| crystal | space group | case | functional | remark | result |
|---|---|---|---|---|---|
| monoclinic Pd3Ag2Sn | P2/m, #10 | palladium-site zinc (Zn_Pd) (next to 6 Ag, 4 Pd and 2 Sn), 1 in 12 | r2SCAN meta-GGA | - | unit-cell edge length a 4.757 Å; cell length b 5.911 Å; c 7.115 Å; ⟨dNN⟩ (dopant site, 12-fold coordination) 2.851 Å; per-atom volume change ΔV/V0 -0.113 % |
| monoclinic Sc2TaB2 | C2/c, #15 | - | DFT (PBEsol) | - | formation energy -0.20 eV per atom |
| rhombohedral Zr3TaC2N2 | R-3m, #166 | - | HISS | - | density of states N(E) averaged over approximately EF ± 0.4 eV 0.248 states/eV per atom |
| monoclinic HfMoSn2Se8 | C2/m, #12 | two-dimensional (2D) nanosheet, 1 layer | DFT (PBEsol) | not the ground state; doubtful | vacuum work function 5.77 eV |
| cubic Ta4AlS8 | F-43m, #216 | sulfur-site bromine (Br_S) (3-fold site), 3.12% Br | r2SCAN-L | doubtful: the cells may differ in a second way, such as a distortion that only some of them made, so their differences needn't come from the stated change | density of states N(E) averaged over approximately EF ± 0.4 eV 0.293 states/eV per atom |
| monoclinic ordered Hf0.25Ti0.75N | C2/m, #12 | titanium-site molybdenum (Mo_Ti) (site 2 of 3), 1 in 18 | r2SCAN meta-GGA | - | unit-cell edge length a 10.12 Å; cell length b 3.059 Å; c 10.61 Å; ⟨dNN⟩ (dopant site, 6-fold coordination) 2.215 Å; per-atom volume change ΔV/V0 0.295 % |
| BaGa | I4/mmm | neutral Ba vacancy (12-fold site), 64-atom cell, Ba-rich | DFT (PBEsol) | - | formation enthalpy 1.72 eV |
| orthorhombic K2LiAlP2 | Ibam, #72 | - | DFT (PBEsol) | - | formation energy -0.65 eV per atom |